First-principles data

Formula & System & Functional & Remark & Result \\
\hline
OH-terminated α-cristobalite SiO$_2$(101) bearing 4.9 single Si–OH groups per square nanometer & C atom (in C4H9AlO; bonded to 3 H and C; one of 2 alike) of the adsorbed product of the step O-AlMe(OiPr)* + H → O-Al(OiPr)(CH2)* + H2 (earlier: AlMe2(OiPr) monomer binds at O-H and loses Me as CH4), θ = 0.61 nm⁻² & HSE06 ΔSCF on r²SCAN+rVV10 geometries & not checked against measurements; the product may have lower forms & C 1s XPS chemical shift vs. C bonded to 3 H and one C in gaseous Me2Al(OiPr) -0.39 eV \\
clean Si(100)-p(2×2) surface with asymmetric dimers & C atom (in CH3Zn; bonded to 3 H and Zn) of reacted ZnMe2 (split into CH3Zn (on Si) and CH3 (on Si)), θ = 0.85 nm⁻² & PBEsol ΔSCF on r²SCAN+rVV10 geometries & not checked against measurements; other products may be lower & core-level C 1s binding-energy shift (relative to C bonded to 3 H and Zn in gaseous ZnMe2) -1.07 eV \\
clean (110) surface of molybdenum & C atom (bonded to 3 H and C; one of 2 alike) of intact adsorbed 3-hexyne, θ = 0.89 nm⁻² & RPBE ΔSCF on r²SCAN+rVV10 geometries & not checked against measurements & core-level C 1s binding-energy shift (relative to C bonded to 3 H and C in gaseous hexyne, after adding the adsorbate-free surface's work function) -1.22 eV \\
hydroxylated monoclinic HfO$_2$ (-111) facet with 2.3 terminal OH and 2.3 μ-OH groups per nm² & C atom (bonded to 3 H and Si; one of 3 alike) of intact adsorbed trimethyl(pyrrolidino)silane, θ = 0.76 nm⁻² & PBEsol ΔSCF on r²SCAN+rVV10 geometries & not checked against measurements & core-level C 1s binding-energy shift (relative to C bonded to 3 H and Si in gaseous SiMe3(NC4H8)) -0.39 eV \\
hydroxylated α-Al$_2$O$_3$(0001) slab carrying 15.3 bridging OH groups per square nanometer of surface & C atom (in C4H12NSi; bonded to N and 3 C) of the adsorbed product of the step O-H* + SiH2(NHtBu)2 → O-SiH2(NHtBu)* + tBuNH2, θ = 0.73 nm⁻² & HSE06 ΔSCF on r²SCAN+rVV10 geometries & not checked against measurements; the product may have lower forms & core-level C 1s binding-energy shift (relative to C bonded to N and 3 C in gaseous SiH2(NHtBu)2) -0.69 eV \\
Ru(0001), with a quarter layer of O in hcp hollows (2×2) & C atom (in CH3O3S; bonded to 3 H and S) of reacted MeSO3H (split into CH3O3S (on Ru) and H (on O)), coverage 0.99 per nm² & PBEsol ΔSCF on r²SCAN+rVV10 geometries & not checked against measurements; other products may be lower; the hole is probably overscreened in this small cell & core-level C 1s binding-energy shift (relative to C bonded to 3 H and S in gaseous MeSO3H, after adding the adsorbate-free surface's work function) -0.48 eV \\
amorphous Si2N2O with 1.7 NH2, 3.4 OH and 3.4 NH per nm² & C atom (in C5HF6O2, which has no bond to the surface; bonded to O and 2 C; one of 2 alike) of reacted hexafluoroacetylacetone (enol) (split into C5HF6O2 (with no bond to the surface) and H (on N)), θ = 0.85 nm⁻² & PBEsol ΔSCF on r²SCAN+rVV10 geometries & not checked against measurements; one small patch, and a learned potential made the glass; the surface is metastable, as it has a lower form; other products may be lower & change in carbon 1s binding energy from that of carbon bonded to O and 2 C in gaseous hexafluoroacetylacetone at heavy-atom distances of 1.31, 1.36 and 1.52 Å -2.63 eV \\
pristine am-InGaZnO$_4$ surface & C atom (in C4H10Ga; bonded to 2 H, C and Ga; C-C 1.53 Å, C-Ga 1.96 Å) of reacted GaEt3 (split into C4H10Ga (on O) and C2H5 (on Ga)), θ = 0.86 nm⁻² & PBEsol ΔSCF on r²SCAN+rVV10 geometries & not checked against measurements; one small patch, and a learned potential made the glass; other products may be lower & core-level C 1s binding-energy shift (relative to C bonded to 2 H, C and Ga in gaseous GaEt3) -0.48 eV \\